First-principles data

Cu5 Pd2 Rh1 in I4/mmm, no. 139, neutral missing palladium atom, 32 atoms per supercell by vdW-DF3-opt1 -> density of states within about 0.4 eV of the Fermi energy 0.930 states/eV per atom
Ni3Si4 in C2/m, (001) surface, 17.9 Å film by HSE06 -> calculated band-gap energy 0.00 eV
Mo1 Se2 Te2 V1 in P3m1, no. 156, tantalum at the vanadium position, 1 out of 4 by rVV10 -> substitutional energy -0.10 eV
Cd3 Ni1 in Pm-3m, no. 221, (111)-oriented surface, 4.7-Å-thick slab by PBEsol -> work function 4.27 eV
hafnia in C2/m, no. 12, (001)-oriented surface, 8.1-Å-thick slab by r2SCAN -> valence band maximum below the vacuum level 8.51 eV
Ti3 W2 Zn1, (110) thin film, around 9 angstroms thick, outermost titanium swapped out for vanadium by PBEsol -> work function 4.86 eV
ZrTiSn in I4/mmm, (100) surface, 5.9 Å film by HISS -> density of states within about 0.2 eV of the Fermi energy 0.581 states/eV per atom, spin polarization P close to the Fermi level 28.22 %
ordered IrRhZnAl0.75In0.25 in P-42m, no. 111 by HSE06 -> energy relative to the composition-weighted average of IrRhZnAl and IrRhZnIn in their P-43m forms 16.88 meV per atom